DFT results

Mn2N (space group P63/mmc, no. 194), +3.6% biaxial strain in the (0001) plane | DFT-PBEsol | calculated band gap 0.00 eV
AgAlC4P2N2 (space group Cmm2, no. 35) | AM05 | mean electronic relative permittivity 2.774 | long-wavelength refractive index (mean over directions) 1.665
TiCoAl2 (space group P4/mmm) | DFT-r2SCAN | density 4.707 g/cm³ | mean distance to the nearest neighbour 2.704 Å | lattice constant a 3.824 Å | lattice constant c 3.878 Å | mean distance from the Co site to its 12 nearest neighbours 2.717 Å
Hf3ZrAl2 (space group P-3m1, no. 164) | DFT-r2SCAN | density 9.451 g/cm³ | mean distance to the nearest neighbour 2.845 Å | lattice constant a 4.837 Å | lattice constant c 5.903 Å | mean distance from the Zr site to its 14 nearest neighbours 3.132 Å
InGa5N5Sb (space group P3m1) | DFT (LDA) | volume 14.4 Å³ per atom
Ba2PtZnN (space group P4/mmm, no. 123) | BEEF-vdW | energy of formation -0.46 eV per atom
NbWMoC3 (space group Cm, no. 8) | PET-OMAD-S (machine-learned potential) | bulk modulus 314 GPa
ScSbO3 (space group C2/m) | SevenNet-0+D3(BJ) (machine-learned potential) | energy of formation -2.49 eV per atom